First-principles data

PET-OMat-S (machine-learned potential) run on Sn3Si5C4 in P3m1, no. 156 finished: ΔHf = 0.53 eV per atom
PBEsol run on Cr3TaCN3 in P3m1, no. 156, ε_[0001] = -1.6%, uniaxial finished: lowest Γ-point phonon frequency excluding acoustic modes (imaginary reported as negative) = 152.0 cm^-1
r²SCAN+D3(BJ) run on CuSn2ZnO4 (copper tin zinc oxide) in P4mm, no. 99, P = 1 GPa finished: lattice parameter a = 3.801 Å, c = 7.662 Å, ρ = 6.457 g/cm3, avg. NN distance rNN = 2.031 Å, shortest O–neighbor distance in the first coordination shell = 1.931 Å, longest O–neighbour distance in the first coordination sphere = 2.184 Å
r2SCAN run on RbMn3F12 (rubidium manganese fluoride) in I4/m, no. 87 finished: magnetization M = 0.62 μB per atom
r2SCAN run on Ti2WMoSi4 (titanium tungsten molybdenum silicide) in Pmm2, no. 25, under biaxial strain of -3% in the (001) plane finished: average DOS within approximately ±0.2 eV of the Fermi level = 0.429 states/eV per atom
PET-OMAD-S (machine-learned potential) run on Sn6SSe2Te3 in C2/m, no. 12 finished: lowest Γ-point phonon frequency excluding acoustic modes (imaginary reported as negative) = 18.57 cm^-1
rev-vdW-DF2 run on YSc2AlN4 (yttrium scandium aluminum nitride) in P1, no. 1, P1 configuration, 50% heteroatomic pairs (remark: doubtful: it includes the strain energy of another functional's geometry) finished: ΔHf = -1.81 eV per atom
PBE run on Mg3ZnO4 (magnesium zinc oxide) in Cmmm, no. 65, ε_[010] = -2.4%, uniaxial (remark: doubtful; without LO-TO splitting) finished: top zone-centre optical mode = 559 cm^-1
PBE run on Ti2TaNb3N6 (titanium tantalum niobium nitride) in Cm, no. 8, under biaxial strain of -1.2% in the (100) plane finished: cell volume per atom = 10.2 A^3/atom
PBE run on AgCuGeS3 in Cm, no. 8 finished: average of the 4 shortest interatomic distances from the S site = 2.394 Å
PBE run on Pb3Sn2S2Se3 in R3m, no. 160 finished: hole effective mass (harmonic mean over directions) = 0.160 m0, isotropic shear modulus μ (Hill approximation) = 15.03 GPa, E_VRH = 39.61 GPa, isotropic Poisson ratio (VRH) = 0.318, vL (polycrystal) = 2.875 km/s
PBE run on lead zirconate in Amm2, no. 38 finished: ΔE (vs. Pm-3m phase) = -42.29 meV per atom